DFT results

Crystal  Case  Theory  Remark  Result
the gas-phase reaction HfCpCl3 + Si(OCH3)(OSiH3)3 → Hf(CH3O)Cl3 + Si(OSiH3)3(cyclo[CHCHCHCHCH])  second reactant: a molecular model of a methoxy group; surface modeled: silica  PW6B95-D3(BJ)//ωB97X-D3(BJ)  not checked against measurements; another of the model's groups binds in the highest saddle, which may lie too low  singlet TS enthalpy relative to isolated reactants (T = 298 K) 107.3 kJ/mol
MeOH adsorbed on GaN(10-10), with one OH on each top Ga and one H on each top N  coverage 1.01 per nm², intact  r2SCAN+rVV10  not checked against measurements  adsorption energy (negative if bound) -0.76 eV
SrO termination of the clean tetragonal SrTiO3(001) surface  etch step SF4(g) → F (on 2 Sr) + F (on 3 Sr and 1 Ti) + SF2 (on 2 O and 2 Sr), with the surface's Ti-O, Sr-O and Sr-O parted (SF4 breaking its S-F bond), 1.21 nm² cell  r2SCAN+rVV10  not checked against measurements; the path starts from an adduct; the saddle covers only a later part of the step  activation energy from the initial state 0.02 eV; transition-state energy relative to the separated reactants -2.88 eV
pristine bixbyite-type In2O3(111)  Hf atom (bonded to 4 N, and to O of the surface) of intact adsorbed Hf(NEtMe)4, coverage 0.56 per nm²  HSE06 ΔSCF on r2SCAN+rVV10 geometries  not checked against measurements; less sure for a transition metal in a compound  Hf 4f7/2 core-level shift (CLS) referenced to Hf coordinated by 4 N in the free Hf(NEtMe)4 molecule 0.75 eV